First-principles data

Fm-3m NbC(100) on P21 HfZrO4(001) [ferroelectric hafnia (100)] was studied in r2SCAN+rVV10, where its shortest distance across equals 2.10 Å and its interface dipole equals -0.82 eV.
a hexagonal NbB2(11-20)/orthorhombic Ag2BaSnS4(010) stack was studied in r2SCAN+rVV10 with HSE06 band edges (remark: this method failed a lab check: a barrier's change between two metals on one substrate), where its electron barrier equals 0.97 eV and its hole barrier equals 0.35 eV.
Within r2SCAN+rVV10 with HSE06 band edges, Fm-3m Ni(100) on I-42d MgGeP2(001) (remark: this method failed a lab check: a barrier's change between two metals on one substrate) is found to have an electron barrier of 1.33 eV and a hole barrier of 0.75 eV.
Within r²SCAN, the amorphous Al2O3–crystalline TaZrC2 interface, interfacial oxygen 7 nm⁻² (remark: a learned potential made the glass) is found to have a work function of the parted electrode of 4.668 eV.
Within r²SCAN, the amorphous Al2O3–largely disordered La3Ti interface, interfacial oxygen 4.5 nm⁻² (remark: a learned potential made the glass) is found to have a work function of the parted electrode of 2.726 eV.
Within r2SCAN+rVV10, Pd(111) on Ta2C(0001) (anti-CdI2 structure) is found to have a spacing of 2.23 Å.
a film of tetragonal CdAs2(100) on tetragonal AgLaOS(001) was studied in r2SCAN+rVV10, where its work of separation equals 0.96 J/m², its shortest distance across equals 2.45 Å and its interface dipole equals -0.97 eV.
Fm-3m Cu(100) on Pnnm FeP2(101) was studied in r2SCAN+rVV10 (remark: this method failed a lab check: work of separation), where its work of separation equals 3.08 J/m².
In0.3125Ga0.6875P/GaAs0.625P0.375 on Al0.6875Ga0.3125P(001) was studied in HSE06 + spin-orbit coupling, where its electron barrier from the first layer into the second equals 0.063 eV, its hole barrier from the first layer into the second equals -0.320 eV, its computed first layer's gap equals 2.016 eV and its computed second layer's gap equals 1.759 eV.
Within r2SCAN+rVV10, I41/a NbO2(100) on P63/mmc MoSe2(0001) is found to have a work of separation of 0.31 J/m², a shortest distance across of 3.00 Å and an interface dipole of -0.10 eV.
Te in place of Si at the interface of SiO2 on Si(111), abrupt model (1.95×10¹⁴ per cm²) was studied in r²SCAN (remark: another sort of site lies lower; energies inside the oxide are probably several eV too high; a lone dopant may differ; an idealized interface; this method failed its lab check), where its energy relative to the main interface site (in place of Si, in the interior of Si) equals 0.55 eV, its energy relative to the main interface site (in place of Si, in the sixth atomic layer of Si) equals 0.46 eV, its energy relative to the main interface site (in place of Si, in the third atomic layer of Si) equals 0.44 eV, its energy relative to the main interface site (in place of Si, in the second atomic layer of Si) equals 0.13 eV, its energy relative to the main interface site (in place of Si, in the first atomic layer of Si) equals 0.00 eV and its energy relative to the main interface site (in place of O, in the interface) equals -1.50 eV.
Within r2SCAN+rVV10 with HSE06 band edges, a film of rhombohedral MoS2(0001) on orthorhombic P(010) is found to have a valence offset (film less substrate) of -0.98 eV and a conduction offset (film less substrate) of 0.03 eV.
Within r2SCAN+rVV10, a film of cubic TaIr3(110) on cubic TmIn3(110) is found to have a work of separation of 3.83 J/m², a shortest distance across of 2.65 Å and a contact potential of 0.98 eV.
Within r²SCAN, the amorphous HfO2–crystalline YZrN2 interface, interfacial oxygen 2 nm⁻² (remark: a learned potential made the glass) is found to have a work function of the parted electrode of 3.971 eV and a unrelaxed work of separation of 3.481 J/m².
Ga in place of Si at the interface of ZrSi2(010) on Si(001) (0.42×10¹⁴ per cm²) was studied in r²SCAN (remark: an idealized interface; this method failed its lab check), where its shift of the electron barrier (doped less clean) equals 0.01 eV.
TiC on top of β-Ga2O3(001) was studied in r2SCAN with HSE06 band edges (remark: this method failed its lab check), where its electron barrier equals 0.01 eV and its hole barrier equals 4.18 eV.